Simulation summary

| crystal | symmetry | system | functional | volume [Å³/atom] |
|---|---|---|---|---|
| ordered GaTe₀.₅S₀.₅ | No. 123 | at 1 GPa | PET-OMAD-S (machine-learned potential) | 20.9 |
| TiMoCN | No. 160 | at 3 GPa | DFT (LDA) | 9.6 |
| Al₅PAs₃Sb | No. 44 | Imm2 order with 20% unlike pairs | DFT-r2SCAN | 23.6 |
| InGa₄P₂As₃ | No. 44 | - | GFN1-xTB (tight binding) | 23.6 |